1. V_Se in free-standing monolayer 2H-WSe2: HSE06 favoured charge state q for E_F in the middle of the gap 0.00 e, maximum stable defect charge q_max 0.00 e, lower end of the range of stable charges -1 e
2. Cl at the S position paired with a vacancy of S across the layer in a free-standing 2H-WS2 monolayer: HSE06 favoured charge state q for E_F in the middle of the gap 0.00 e, maximum stable defect charge q_max 1 e, lower end of the range of stable charges -1 e
3. substitutional Nb on the Mo site next to S vacancy in freestanding 2H-MoS2 monolayer: rev-vdW-DF2 favoured charge state q for E_F in the middle of the gap -1 e